Simulation summary

With DFT-r2SCAN, we obtain for NiCrF6 (Fm-3m) a ΔEf of -2.54 eV atom⁻¹.
Calculations on FeMnAcSrO₆ (P4/nmm) with r2SCAN+U yield a site magnetic moment (max.) of 3.81 μ_B, an abs((N_↑ − N_↓)/(N_↑ + N_↓)) at EF of 100 % and an energy change from FM to the most stable non-FM ordering of 7 meV per magnetic atom.
With r2SCAN+U, we obtain for Fe₅O₈ (F-43m) a site magnetic moment (max.) of 3.83 μ_B, a μ0M of 1.11 T, an abs((N_↑ − N_↓)/(N_↑ + N_↓)) at EF of 100 % and an energy change from FM to the most stable non-FM ordering of -128 meV per magnetic atom.
With G₀W₀@r2SCAN, we obtain for K3Ag2Te2Cl (R-3m) (start: r²SCAN) a minimum direct G0W0 band gap (r2SCAN starting point) of 1.96 eV and an Eg,dir − Eg (G0W0 on r2SCAN) of 0.00 eV.
Calculations on BiNaRb₂Cl₆ (Fm-3m) with r2SCAN+rVV10 yield a ρ of 3.35 g cm⁻³, an energy relative to competing phases of 34 meV atom⁻¹ and an E_coh per atom of 3.19 eV atom⁻¹.
Calculations on Ti₂CaBaO₅ (P4/mmm) with r2SCAN+U (remark: the magnetic order is undecided) yield a site magnetic moment (max.) of 0.30 μ_B, a μ0M of 0.00 T, an abs((N_↑ − N_↓)/(N_↑ + N_↓)) at EF of 0.0 % and an energy change from FM to the most stable non-FM ordering of -2.5 meV per magnetic atom.
Calculations on BiKCs₂Br₆ (P-3m1) with r2SCAN+rVV10 yield a ΔEf of -1.57 eV atom⁻¹.
Calculations on TiMn₂O₆ (P1) with r2SCAN+rVV10 yield a volume of 9.6 Å³ per atom.
Calculations on Sc₃BiO₄Cl₄ (Cmm2) with r2SCAN+rVV10 yield a ρ of 3.89 g cm⁻³, an energy relative to competing phases of 99 meV atom⁻¹ and an E_coh per atom of 5.44 eV atom⁻¹.
With DFT-r2SCAN, we obtain for fluorite CdF2 (Fm-3m) a net spin moment of 0.00 μB/atom.
With DFT-r2SCAN, we obtain for SnLi₄S₄ (P222₁) a ρ of 2.50 g cm⁻³, an energy relative to competing phases of 90 meV atom⁻¹ and an E_coh per atom of 3.50 eV atom⁻¹. Measurements on SnLi4S4 (orthorhombic, Pnma) find a density of 2.552 g/cm³ (X-ray density).
With DFT-r2SCAN, we obtain for NdLi (Pm-3m) (remark: 4f moments left out; the magnetic order is undecided) a site magnetic moment (max.) of 0.21 μ_B, a μ0M of 0.10 T, an abs((N_↑ − N_↓)/(N_↑ + N_↓)) at EF of 5 % and an energy change from FM to the most stable non-FM ordering of 11.7 meV per magnetic atom.
Calculations on TiLiO₂ (I4₁/amd) with DFT-r2SCAN yield a ρ of 4.18 g cm⁻³, an energy relative to competing phases of -18 meV atom⁻¹ and an E_coh per atom of 5.86 eV atom⁻¹. In the lab, TiLiO2 (Fm-3m) shows a density of 3.8 g/cm³ (powder, cubic, disordered Li and Ti).
With DFT-r2SCAN, we obtain for LaKO₂ (P6₃/mmc) (without spin polarization) a calculated smallest direct gap of 3.52 eV.
Calculations on Pb2(OH)Cl3·4H2O (P1) (no spin) with r2SCAN+rVV10 yield a ρ of 3.93 g cm⁻³ and an E_coh per atom of 3.54 eV atom⁻¹.
With r2SCAN+U, we obtain for VClF (Pmma) a ΔEf of -2.00 eV atom⁻¹.
Calculations on AuAsTe (P2₁2₁2₁) (compare: mixture) with DFT-PBEsol yield a volume V from the PBE functional revised for solids (PBEsol) of 24.76 Å³ per atom and a formation energy calculated with the PBEsol functional of -0.012 eV atom⁻¹.
Calculations on Ni₃BeS₄ (P-4m2) with a learned potential, on a structure that the potential relaxed and DFT didn't yield a MLIP-relaxed volume (no DFT relaxation) of 15.38 Å³ per atom, an E_f (MLIP energy and geometry, not DFT-relaxed) of -0.618 eV atom⁻¹ and a MLIP energy above competing phases (MLIP-relaxed structure, no DFT relaxation) of 62 meV atom⁻¹.
Calculations on BaSe₂ (C2/c) with DFT-r2SCAN yield a net spin moment of 0.00 μB/atom.
Calculations on TiZr₂I₆ (P-1) with r2SCAN+rVV10 yield a site magnetic moment (max.) of 0.80 μ_B, a μ0M of 0.00 T and an energy change from FM to the most stable non-FM ordering of -161 meV per magnetic atom.
With DFT-r2SCAN, we obtain for Cd₂YAs (P4/mmm) a ρ of 6.78 g cm⁻³, an energy relative to competing phases of 133 meV atom⁻¹, an E_coh per atom of 3.06 eV atom⁻¹ and a N(EF) of 0.22 per eV per atom.
With DFT-HSE06, we obtain for MgI₂ (Pnnm) a calculated energy gap of 3.58 eV.
With r2SCAN+rVV10, we obtain for RbZn4As3 (P63/mmc) (anion: As) a ΔE_rxn for hydrolytic decomposition yielding AsH₃ of -0.34 eV per H₂O.
Calculations on CuMn (Pnma) with DFT-r2SCAN yield a ρ of 7.62 g cm⁻³, an E_coh per atom of 3.62 eV atom⁻¹ and a N(EF) of 0.38 per eV per atom.